First-principles data

Si-N bond scission by aqueous HF in Si(NH2)F2-NHSiH3 (a model cluster for Si3N4) (3 further explicit waters, etchant at 1 mol/L, associative path) was studied in r2SCAN-D4/SMD//B3LYP-D4 (remark: this method missed its lab check), where its free energy of the pre-reaction complex with respect to the isolated reactants at 25 °C equals 17.8 kJ/mol, its ΔG‡(TS1) relative to separated reactants (Si–F formation + 4 H transfers, 25 °C) equals 31.0 kJ/mol, its Gibbs free energy of the first intermediate (adduct) relative to the separated reactants at 25 °C equals -48.7 kJ/mol, its relative free energy of TS2 at 25 °C (Si-O bond formation, separated reactants taken as zero) equals -20.4 kJ/mol, its G(INT2, adduct) − G(separated reactants) at 25 °C equals -35.5 kJ/mol and its Gibbs free energy of TS3 (3 H transfers) relative to the separated reactants at 25 °C equals -31.9 kJ/mol.

TaO(OH)2–OTaO(OH)2 + H3O⁺(aq) (Ta–O acid hydrolysis, Ta2O5 cluster model) (no further explicit waters, etchant at 1 mol/L, hydrolysis) was studied in PBE0-D3(BJ)/SMD//B3LYP-D4 (remark: this method missed its lab check; includes the metal's uptake of water; the metal may hold too few waters; with so few waters the separated reactants lie too high, so the etchant seems too reactive; forms with a further bridge, which can be much lower, were left out), where its free energy of the pre-reaction complex with respect to the isolated reactants at 25 °C equals -65.8 kJ/mol, its ΔG_TS relative to the free reactants for Ta–O bond scission at 25 °C equals -10.0 kJ/mol and its ΔG_PC relative to isolated reactants (T = 25 °C) equals -24.3 kJ/mol.

attack by H2O2, with retention of its O–O bond, that ruptures the Ge–O bond of a GeH2(SiH3)-OH cluster representing SiGe in aqueous medium (3 further explicit waters, etchant at 1 mol/L, associative path) was studied in r2SCAN-D4/SMD//B3LYP-D4 (remark: this method missed its lab check), where its free energy of the pre-reaction complex with respect to the isolated reactants at 25 °C equals 13.8 kJ/mol, its ΔG‡(TS1) relative to separated reactants (Ge–O formation + 2 H transfers, 25 °C) equals 69.1 kJ/mol, its ΔG of the adduct intermediate with respect to the separate reactants at 25 °C equals 68.7 kJ/mol, its Gibbs free energy of TS2 (Ge–O bond cleavage with 2 H transfers) relative to the separated reactants at 25 °C equals 70.9 kJ/mol and its ΔG_PC relative to isolated reactants (T = 25 °C) equals 14.6 kJ/mol.

Within LC-ωPBE-D3(BJ)/SMD//B3LYP-D4, the aqueous cleavage of the Si-O bond of SiH-O at a corner of the cage Si4O6, whose other corners bear H (a cluster model of hydrogen silsesquioxane) by water (3 further explicit waters, in pure water, associative path) (remark: this method missed its lab check) is found to have a free energy of the pre-reaction complex with respect to the isolated reactants at 25 °C of 27.4 kJ/mol, a Gibbs free energy of the first intermediate (adduct) relative to the separated reactants at 25 °C of 20.3 kJ/mol, a G(INT2, adduct) − G(separated reactants) at 25 °C of 49.0 kJ/mol and a ΔG_PC relative to isolated reactants (T = 25 °C) of -54.8 kJ/mol.

the aqueous Ge–H oxidation reaction between CH3C(O)OOH and the Ge(GeH3)3-H cluster model of Ge (3 further explicit waters, etchant at 1 mol/L, one-step oxidation) was studied in r2SCAN-D4/SMD//B3LYP-D4 (remark: this method missed its lab check), where its free energy of the pre-reaction complex with respect to the isolated reactants at 25 °C equals 21.8 kJ/mol, its Gibbs energy at 25 °C of the activated complex (forming Ge···O and H···O, breaking Ge···H and O···O) minus that of the isolated reactants equals 58.3 kJ/mol and its ΔG_PC relative to isolated reactants (T = 25 °C) equals -334.9 kJ/mol.

Within LC-ωPBE-D3(BJ)/SMD//B3LYP-D4, the aqueous cleavage of the Si-O bond of Si(OSiH3)2F-OSiH3 (a cluster model of SiO2) by OH⁻ with N(CH3)4⁺ (3 further explicit waters, etchant at 1 mol/L, its parts already together, associative path) (remark: this method missed its lab check) is found to have a free energy of the pre-reaction complex with respect to the isolated reactants at 25 °C of 22.7 kJ/mol, a first transition-state free energy referenced to the reactants at infinite separation (silicon–oxygen bond formation, 25 °C) of 41.9 kJ/mol, a ΔG of the adduct intermediate with respect to the separate reactants at 25 °C of -30.7 kJ/mol, a G(TS2) − G(separated reactants) for the Si–O bond-breaking step at 25 °C of 16.5 kJ/mol and a ΔG_PC relative to isolated reactants (T = 25 °C) of -22.3 kJ/mol.

Within ωB97M-V/C-PCM//B3LYP-D4, the aqueous cleavage of the Ge-F bond of [GeF5-F]²⁻ by water (3 further explicit waters, in pure water, dissociative path) (remark: this method missed its lab check; continuum solvation is poor at so high a charge) is found to have a free energy of the pre-reaction complex with respect to the isolated reactants at 25 °C of 9.6 kJ/mol, a Gibbs energy of the first transition state relative to the separated reactants (Ge-F breaks, 25 °C) of 99.8 kJ/mol, a G(intermediate) − G(separated reactants) at 25 °C (bond cleaved, no new bond in its place) of 97.4 kJ/mol and a ΔG_PC relative to isolated reactants (T = 25 °C) of 32.0 kJ/mol.

the H3PO4-assisted Si-O hydrolysis step in aqueous etching of SiO2 (modeled by the Si(OH)F2-OSiH3 cluster) (3 further explicit waters, etchant at 1 mol/L, associative path) was studied in PBE0-D3(BJ)/SMD//B3LYP-D4 (remark: this method missed its lab check), where its free energy of the pre-reaction complex with respect to the isolated reactants at 25 °C equals 9.2 kJ/mol, its first transition-state free energy referenced to the reactants at infinite separation (silicon–oxygen bond formation, 25 °C) equals 40.2 kJ/mol, its Gibbs free energy of the first intermediate (adduct) relative to the separated reactants at 25 °C equals 32.8 kJ/mol, its ΔG‡(TS2, H transfer) measured from the separated reactants at 25 °C equals 38.2 kJ/mol, its G(INT2, adduct) − G(separated reactants) at 25 °C equals 34.4 kJ/mol and its free energy of adduct intermediate IM3 with respect to the isolated reactants at 25 °C equals 38.3 kJ/mol.

the aqueous cleavage of the Si-H bond of Si(SiH3)2(OH)-H (a cluster model of silicon) by HF (3 further explicit waters, etchant at 1 mol/L, associative path) was studied in DLPNO-CCSD(T)/CBS//B3LYP-D4 plus ωB97M-V/SMD solvation (remark: this method missed its lab check), where its free energy of the pre-reaction complex with respect to the isolated reactants at 25 °C equals 22.5 kJ/mol, its ΔG of the adduct intermediate with respect to the separate reactants at 25 °C equals 76.3 kJ/mol, its free energy of the second transition state (Si–H bond breaking and hydrogen transfer) with respect to the isolated reactants at 25 °C equals 76.1 kJ/mol and its ΔG_PC relative to isolated reactants (T = 25 °C) equals -69.1 kJ/mol.

Within ωB97M-V/SMD//B3LYP-D4, the scission of the Al-N bond in [Al(OH)3-NH2]⁻ (a model cluster for AlN in alkaline media) by HF2⁻ in aqueous solution (3 further explicit waters, etchant at 1 mol/L, a path on which the metal first binds the new group) (remark: this method missed its lab check; continuum solvation is poor at so high a charge; includes the metal's uptake of water; the metal may hold too few waters) is found to have a free energy of the pre-reaction complex with respect to the isolated reactants at 25 °C of -34.2 kJ/mol, a first transition-state free energy referenced to the reactants at infinite separation (aluminum–fluorine bond formation, 25 °C) of -21.6 kJ/mol, a ΔG of the intermediate vs. separated reactants (bond intact, new ligand other than H2O on the metal, 25 °C) of -75.0 kJ/mol, a G(TS2) − G(separated reactants) for the Al–N bond-breaking step at 25 °C of -65.7 kJ/mol and a ΔG_PC relative to isolated reactants (T = 25 °C) of -76.8 kJ/mol.

aqueous-phase scission of the titanium–oxygen bond in TiF3-OTi(OH)3 (a molecular model for TiO2) by the OH⁻ ion (3 further explicit waters, etchant at 1 mol/L, hydrolysis) was studied in LC-ωPBE-D3(BJ)/SMD//B3LYP-D4 (remark: this method missed its lab check; includes the metal's uptake of water; the metal may hold too few waters; forms with a further bridge, which can be much lower, were left out), where its free energy of the pre-reaction complex with respect to the isolated reactants at 25 °C equals -80.7 kJ/mol, its ΔG_TS relative to the free reactants for Ti–O bond scission at 25 °C equals -36.0 kJ/mol and its ΔG_PC relative to isolated reactants (T = 25 °C) equals -60.4 kJ/mol.

Within LC-ωPBE-D3(BJ)/SMD//B3LYP-D4, the aqueous cleavage of the Ge-O bond of Ge(OH)3-OGeH3 (a cluster model of GeO2) by HF2⁻ (3 further explicit waters, etchant at 1 mol/L, associative path) (remark: this method missed its lab check) is found to have a free energy of the pre-reaction complex with respect to the isolated reactants at 25 °C of 18.0 kJ/mol, a first transition-state free energy referenced to the reactants at infinite separation (germanium–fluorine bond formation, 25 °C) of 46.2 kJ/mol, a Gibbs free energy of the first intermediate (adduct) relative to the separated reactants at 25 °C of 17.7 kJ/mol, a ΔG‡(TS2, H transfer) measured from the separated reactants at 25 °C of 32.2 kJ/mol, a G(INT2, adduct) − G(separated reactants) at 25 °C of 16.3 kJ/mol and a ΔG(separated reactants → Ge-O cleavage TS3) at 25 °C of 28.6 kJ/mol.

the wet chemical oxidation of the Ge-Si bond in SiGe (cluster model Ge(SiH3)(OH)2-SiH3) by aqueous Cl2 (3 further explicit waters, etchant at 1 mol/L, one-step oxidation) was studied in ωB97M-V/C-PCM//B3LYP-D4 (remark: this method missed its lab check), where its free energy of the pre-reaction complex with respect to the isolated reactants at 25 °C equals 16.5 kJ/mol, its Gibbs energy at 25 °C of the activated complex (forming Ge···Cl and Si···Cl, breaking Ge···Si and Cl···Cl) minus that of the isolated reactants equals 81.5 kJ/mol and its ΔG_PC relative to isolated reactants (T = 25 °C) equals -353.3 kJ/mol.

Within ωB97M-V/C-PCM//B3LYP-D4, the aqueous cleavage of the Si-Si bond of Si(OH)-Si at a corner of a ten-atom cage cut from silicon and capped with H, as on a (111) face (a cluster model of silicon) by F⁻ (3 further explicit waters, etchant at 1 mol/L, associative path) (remark: this method missed its lab check) is found to have a free energy of the pre-reaction complex with respect to the isolated reactants at 25 °C of 18.8 kJ/mol, a first transition-state free energy referenced to the reactants at infinite separation (silicon–fluorine bond formation, 25 °C) of 39.1 kJ/mol, a Gibbs free energy of the first intermediate (adduct) relative to the separated reactants at 25 °C of 26.5 kJ/mol, a Gibbs free energy change at 25 °C from the separated reactants to the second intermediate, with the bond broken and a new group bonded to the central atom of 40.5 kJ/mol, a Gibbs energy ΔG of transition state 3 (hydrogen transfer step) with respect to infinitely separated reactants at 25 °C of 57.5 kJ/mol and a ΔG_PC relative to isolated reactants (T = 25 °C) of -45.8 kJ/mol.

the oxidation of the Si–Si bond in the silicon cluster model Si(SiH3)2(OH)-SiH3 by HO2⁻ in aqueous solution (2 further explicit waters, etchant at 1 mol/L, multistep oxidation) was studied in LC-ωPBE-D3(BJ)/SMD//B3LYP-D4 (remark: this method missed its lab check), where its free energy of the pre-reaction complex with respect to the isolated reactants at 25 °C equals -0.9 kJ/mol, its first transition-state free energy referenced to the reactants at infinite separation (silicon–oxygen bond formation, 25 °C) equals 26.6 kJ/mol, its ΔG of the adduct intermediate with respect to the separate reactants at 25 °C equals 30.1 kJ/mol, its G(TS2) − G(separated reactants) for Si–O bond making, Si–Si and O–O bond breaking and H transfer at 25 °C equals 42.4 kJ/mol and its ΔG_PC relative to isolated reactants (T = 25 °C) equals -519.8 kJ/mol.

Within ωB97M-V/SMD//B3LYP-D4, the aqueous cleavage of the Si-H bond of Si(OSiH3)3-H (a cluster model of silicon's native oxide) by acid hydrolysis with H3O⁺ (3 further explicit waters, etchant at 1 mol/L, associative path) (remark: this method missed its lab check; probably too high, as the hydronium must stay beside the bond) is found to have a free energy of the pre-reaction complex with respect to the isolated reactants at 25 °C of 42.0 kJ/mol, a first transition-state free energy referenced to the reactants at infinite separation (silicon–oxygen bond formation, 25 °C) of 96.2 kJ/mol, a ΔG of the adduct intermediate with respect to the separate reactants at 25 °C of 93.7 kJ/mol, a ΔG(TS2) vs. separated reactants (Si-H breaks, 2 H transfers, 25 °C) of 141.2 kJ/mol and a ΔG_PC relative to isolated reactants (T = 25 °C) of -36.7 kJ/mol.

Within LC-ωPBE-D3(BJ)/SMD//B3LYP-D4, the aqueous cleavage of the Si-H bond of Si(OSiH3)3-H (a cluster model of silicon's native oxide) by water (helped by HF) (3 further explicit waters, etchant at 1 mol/L, associative path) (remark: this method missed its lab check) is found to have a free energy of the pre-reaction complex with respect to the isolated reactants at 25 °C of 38.0 kJ/mol, a ΔG‡(TS1) relative to separated reactants (Si–O formation + 2 H transfers, 25 °C) of 96.6 kJ/mol, a ΔG of the adduct intermediate with respect to the separate reactants at 25 °C of 91.9 kJ/mol, a ΔG(TS2) vs. separated reactants (Si-H breaks, 2 H transfers, 25 °C) of 113.4 kJ/mol and a ΔG_PC relative to isolated reactants (T = 25 °C) of -51.1 kJ/mol.

the breaking of a residual Si–Cl bond in SiO2 (modeled as a Si(OSiH3)(OH)2-Cl cluster) by HF2⁻ in water (3 further explicit waters, etchant at 1 mol/L, associative path) was studied in LC-ωPBE-D3(BJ)/SMD//B3LYP-D4 (remark: this method missed its lab check), where its free energy of the pre-reaction complex with respect to the isolated reactants at 25 °C equals 7.1 kJ/mol, its first transition-state free energy referenced to the reactants at infinite separation (silicon–fluorine bond formation, 25 °C) equals 36.8 kJ/mol, its ΔG of the adduct intermediate with respect to the separate reactants at 25 °C equals 9.5 kJ/mol, its G(TS2) − G(separated reactants) for the Si–Cl bond-breaking step at 25 °C equals 17.3 kJ/mol and its ΔG_PC relative to isolated reactants (T = 25 °C) equals -42.7 kJ/mol.

the wet chemical oxidation of the Al-Sb bond in AlSb (cluster model Al(OH)2(H2O)-SbH2) by aqueous H2O2 (3 further explicit waters, etchant at 1 mol/L, multistep oxidation) was studied in r2SCAN-D4/SMD//B3LYP-D4 (remark: this method missed its lab check; includes the metal's uptake of water; the metal may hold too few waters), where its free energy of the pre-reaction complex with respect to the isolated reactants at 25 °C equals -14.8 kJ/mol, its first transition-state free energy referenced to the reactants at infinite separation (aluminum–oxygen bond formation, 25 °C) equals 5.6 kJ/mol, its ΔG for forming the first intermediate, with the bond unbroken and a new non-water ligand on the metal, from the separate reactants at 25 °C equals -1.0 kJ/mol, its Gibbs energy ΔG at 25 °C of transition state 2 (3 hydrogen transfers) referenced to infinitely separated reactants equals 8.2 kJ/mol, its ΔG(IM2) relative to isolated reactants (bond unbroken, new metal-bound group other than H₂O, T = 25 °C) equals -13.1 kJ/mol and its Gibbs energy of the third transition state relative to the separated reactants (Sb-O forms, Al-Sb breaks, O-O breaks and H transfer, 25 °C) equals -1.8 kJ/mol.

the hydrolytic cleavage of the Si–H bond in Si(OH)2F-H in liquid water (3 further explicit waters, in pure water, associative path) was studied in ωB97M-V/C-PCM//B3LYP-D4 (remark: this method missed its lab check), where its free energy of the pre-reaction complex with respect to the isolated reactants at 25 °C equals 8.8 kJ/mol, its ΔG‡(TS1) relative to separated reactants (Si–O formation + 2 H transfers, 25 °C) equals 75.1 kJ/mol, its ΔG of the adduct intermediate with respect to the separate reactants at 25 °C equals 66.9 kJ/mol, its free energy of the second transition state (Si–H bond breaking and hydrogen transfer) with respect to the isolated reactants at 25 °C equals 89.0 kJ/mol and its ΔG_PC relative to isolated reactants (T = 25 °C) equals -72.5 kJ/mol.

the aqueous Si(NH2)3-NHSi(CH3)3 + F⁻ reaction (Si–N cleavage, SiCN cluster model) (3 further explicit waters, etchant at 1 mol/L, associative path) was studied in PBE0-D3(BJ)/SMD//B3LYP-D4 (remark: this method missed its lab check), where its free energy of the pre-reaction complex with respect to the isolated reactants at 25 °C equals 22.9 kJ/mol, its first transition-state free energy referenced to the reactants at infinite separation (silicon–fluorine bond formation, 25 °C) equals 73.9 kJ/mol, its Gibbs free energy of the first intermediate (adduct) relative to the separated reactants at 25 °C equals 52.2 kJ/mol, its ΔG‡(TS2, H transfer) measured from the separated reactants at 25 °C equals 73.1 kJ/mol, its G(INT2, adduct) − G(separated reactants) at 25 °C equals 68.1 kJ/mol and its ΔG(separated reactants → Si-N cleavage TS3) at 25 °C equals 79.9 kJ/mol.

Within ωB97M-V/SMD//B3LYP-D4, the aqueous cleavage of the Zn-O bond of Zn(OH)(H2O)2-OZn(OH)(H2O)2 (a cluster model of an oxide of In, Ga, Zn or Sn, such as IGZO or ITO) by oxalic acid (3 further explicit waters, etchant at 1 mol/L, a path on which the metal first binds the new group) (remark: this method missed its lab check; includes the metal's uptake of water; the metal may hold too few waters; forms with a further bridge, which can be much lower, were left out) is found to have a free energy of the pre-reaction complex with respect to the isolated reactants at 25 °C of -73.4 kJ/mol, a first transition-state free energy referenced to the reactants at infinite separation (zinc–oxygen bond formation, 25 °C) of -66.2 kJ/mol, a ΔG for forming the first intermediate, with the bond unbroken and a new non-water ligand on the metal, from the separate reactants at 25 °C of -84.6 kJ/mol, a relative free energy of TS2 at 25 °C (Zn-O bond formation, separated reactants taken as zero) of -75.5 kJ/mol, a ΔG(IM2) relative to isolated reactants (bond unbroken, new metal-bound group other than H₂O, T = 25 °C) of -104.2 kJ/mol and a ΔG(separated reactants → Zn-O cleavage TS3) at 25 °C of -75.2 kJ/mol.

peracetic acid oxidation of the Ge–Ge bond of the Ge model cluster GeH(GeH3)2–GeH3 in water (3 further explicit waters, etchant at 1 mol/L, one-step oxidation) was studied in ωB97M-V/C-PCM//B3LYP-D4 (remark: this method missed its lab check), where its free energy of the pre-reaction complex with respect to the isolated reactants at 25 °C equals 40.7 kJ/mol and its ΔG_PC relative to isolated reactants (T = 25 °C) equals -306.6 kJ/mol.

the aqueous-phase scission of the Si-C linkage by HF in the Si(CH3)2(OH)-CH3 cluster representing a low-κ SiCOH dielectric (3 further explicit waters, etchant at 1 mol/L, dissociative path) was studied in r2SCAN-D4/SMD//B3LYP-D4 (remark: this method missed its lab check), where its free energy of the pre-reaction complex with respect to the isolated reactants at 25 °C equals 17.6 kJ/mol, its Gibbs energy of the first transition state relative to the separated reactants (Si-C breaks and H transfer, 25 °C) equals 143.1 kJ/mol, its G(intermediate) − G(separated reactants) at 25 °C (bond cleaved, no new bond in its place) equals 107.2 kJ/mol, its relative free energy of TS2 at 25 °C (Si-F bond formation, separated reactants taken as zero) equals 131.8 kJ/mol and its ΔG_PC relative to isolated reactants (T = 25 °C) equals -103.0 kJ/mol.

Within PBE0-D3(BJ)/SMD//B3LYP-D4, Si–Sn bond cleavage in SiH2(OH)-SnH3 (a cluster model of SiGeSn) by HF in aqueous solution (3 further explicit waters, etchant at 1 mol/L, associative path) (remark: this method missed its lab check) is found to have a free energy of the pre-reaction complex with respect to the isolated reactants at 25 °C of 17.0 kJ/mol, a Gibbs free energy of the first intermediate (adduct) relative to the separated reactants at 25 °C of 56.5 kJ/mol, a G(INT2, adduct) − G(separated reactants) at 25 °C of 14.4 kJ/mol, a G(TS3, Si-Sn breaking + H transfer) − G(separated reactants) at 25 °C of 39.7 kJ/mol, a ΔG(INT3) vs. separated reactants (bond broken, new group on the center, 25 °C) of 15.2 kJ/mol and a TS4 Gibbs energy ΔG referenced to the separate reactants at 25 °C (transfer of hydrogen) of 25.8 kJ/mol.

Within ωB97M-V/SMD//B3LYP-D4, attack by H2O2, with retention of its O–O bond, that ruptures the Mo–O bond of a MoO2(OH)-OMoO2OH cluster representing MoO3 in aqueous medium (3 further explicit waters, etchant at 1 mol/L, a path on which the metal first binds the new group) (remark: this method missed its lab check; includes the metal's uptake of water; the metal may hold too few waters; forms with a further bridge, which can be much lower, were left out) is found to have a free energy of the pre-reaction complex with respect to the isolated reactants at 25 °C of 13.4 kJ/mol, a ΔG for forming the first intermediate, with the bond unbroken and a new non-water ligand on the metal, from the separate reactants at 25 °C of 27.6 kJ/mol, a ΔG(IM2) relative to isolated reactants (bond unbroken, new metal-bound group other than H₂O, T = 25 °C) of 33.5 kJ/mol, a ΔG(separated reactants → Mo-O cleavage TS3) at 25 °C of 54.2 kJ/mol and a ΔG_PC relative to isolated reactants (T = 25 °C) of 33.3 kJ/mol.

Within PBE0-D3(BJ)/SMD//B3LYP-D4, Si–O bond cleavage in Si(OSiH3)2F-OSiH3 (a cluster model of SiO2) by H3PO4 in aqueous solution (3 further explicit waters, etchant at 1 mol/L, associative path) (remark: this method missed its lab check) is found to have a free energy of the pre-reaction complex with respect to the isolated reactants at 25 °C of 29.4 kJ/mol, a first transition-state free energy referenced to the reactants at infinite separation (silicon–oxygen bond formation, 25 °C) of 54.3 kJ/mol, a Gibbs free energy of the first intermediate (adduct) relative to the separated reactants at 25 °C of 42.8 kJ/mol, a G(INT2, adduct) − G(separated reactants) at 25 °C of 56.5 kJ/mol and a ΔG_PC relative to isolated reactants (T = 25 °C) of 30.4 kJ/mol.

Hf–O bond cleavage in Hf(OH)3-OHf(OH)3 (a cluster model of HfO2) by HF in aqueous solution (3 further explicit waters, etchant at 1 mol/L, a path on which the metal first binds the new group) was studied in r2SCAN-D4/SMD//B3LYP-D4 (remark: this method missed its lab check; includes the metal's uptake of water; the metal may hold too few waters; forms with a further bridge, which can be much lower, were left out), where its free energy of the pre-reaction complex with respect to the isolated reactants at 25 °C equals -83.0 kJ/mol, its first transition-state free energy referenced to the reactants at infinite separation (hafnium–fluorine bond formation, 25 °C) equals -67.1 kJ/mol, its ΔG of the intermediate vs. separated reactants (bond intact, new ligand other than H2O on the metal, 25 °C) equals -141.2 kJ/mol, its free energy of the second transition state (Hf–O bond breaking and hydrogen transfer) with respect to the isolated reactants at 25 °C equals -90.7 kJ/mol and its ΔG_PC relative to isolated reactants (T = 25 °C) equals -104.8 kJ/mol.

HF-induced Si–Si bond scission in the silicon model cluster Si(SiH3)F2–SiH3 in the aqueous phase (no further explicit waters, etchant at 1 mol/L, direct path with no adduct) was studied in ωB97M-V/C-PCM//B3LYP-D4 (remark: this method missed its lab check), where its free energy of the pre-reaction complex with respect to the isolated reactants at 25 °C equals 21.6 kJ/mol, its Gibbs energy of the transition state relative to the separated reactants (Si-F forms, Si-Si breaks and H transfer, 25 °C) equals 166.2 kJ/mol and its ΔG_PC relative to isolated reactants (T = 25 °C) equals -131.5 kJ/mol.

the aqueous cleavage of the Si-N bond of Si(OSiH3)3-NHSiH3 (a cluster model of silicon oxynitride) by F⁻ (3 further explicit waters, etchant at 1 mol/L, associative path) was studied in LC-ωPBE-D3(BJ)/SMD//B3LYP-D4 (remark: this method missed its lab check), where its free energy of the pre-reaction complex with respect to the isolated reactants at 25 °C equals 31.2 kJ/mol, its Gibbs free energy of the first transition state (Si-O bond formation and H transfer) relative to the separated reactants at 25 °C equals 78.8 kJ/mol, its Gibbs free energy of the first intermediate (adduct) relative to the separated reactants at 25 °C equals 64.9 kJ/mol, its Gibbs energy ΔG at 25 °C of transition state 2 (2 hydrogen transfers) referenced to infinitely separated reactants equals 81.0 kJ/mol, its G(INT2, adduct) − G(separated reactants) at 25 °C equals 34.1 kJ/mol and its Gibbs free energy of TS3 (Si-F bond formation) relative to the separated reactants at 25 °C equals 70.5 kJ/mol.

Within ωB97M-V/C-PCM//B3LYP-D4, the aqueous cleavage of the Si-O bond of Si(OH)3-OAs(OH)2 (a cluster model of arsenic-doped oxide) by acid hydrolysis with H3O⁺ (3 further explicit waters, etchant at 1 mol/L, associative path) (remark: this method missed its lab check; probably too high, as the hydronium must stay beside the bond) is found to have a free energy of the pre-reaction complex with respect to the isolated reactants at 25 °C of 27.6 kJ/mol, a Gibbs free energy of the first transition state (Si-O bond formation and H transfer) relative to the separated reactants at 25 °C of 73.8 kJ/mol, a ΔG of the adduct intermediate with respect to the separate reactants at 25 °C of 73.6 kJ/mol, a free energy of the second transition state (Si–O bond breaking and hydrogen transfer) with respect to the isolated reactants at 25 °C of 76.5 kJ/mol and a ΔG_PC relative to isolated reactants (T = 25 °C) of 38.5 kJ/mol.

the aqueous oxidation of the Si-H bond of Si(SiH3)(NH2)(OH)-H (a cluster model of silicon with nitrogen) by H2O2 (3 further explicit waters, etchant at 1 mol/L, multistep oxidation) was studied in ωB97M-V/SMD//B3LYP-D4 (remark: this method missed its lab check), where its free energy of the pre-reaction complex with respect to the isolated reactants at 25 °C equals 33.5 kJ/mol, its Gibbs free energy of the first transition state (Si-O bond formation and H transfer) relative to the separated reactants at 25 °C equals 59.8 kJ/mol, its Gibbs free energy of the first intermediate (adduct) relative to the separated reactants at 25 °C equals 55.8 kJ/mol, its Gibbs energy ΔG at 25 °C of transition state 2 (3 hydrogen transfers) referenced to infinitely separated reactants equals 63.2 kJ/mol, its G(INT2, adduct) − G(separated reactants) at 25 °C equals -13.4 kJ/mol and its ΔG_PC relative to isolated reactants (T = 25 °C) equals -429.2 kJ/mol.